First-principles data

| crystal | space group | system | functional | remark | log10 permeability in atoms/(m·s) at 100 °C | log10 permeability in atoms/(m·s) at 400 °C | log10 permeability in atoms/(m·s) at 800 °C |
|---|---|---|---|---|---|---|---|
| Si2 Ti1 | Cmcm, #63 | Br diffusing interstitially, parallel to [001], the direction of highest diffusivity, in 1 bar HBr + 1 bar H2, treated as a dilute solid solution with no compound phases, at equilibrium Br replaces one Si and pushes it off its site | r²SCAN + harmonic transition-state theory | not checked against measurements; the lowest interstitial has a host atom off its site, which may take a high barrier to reach; the small cell strains the saddle, raising its energy; one hop wasn't confirmed by a DFT saddle, so a barrier may be higher; a lower path may have been missed; reaching this path from the most stable site may cost more | -111.1 | -54.0 | -27.4 |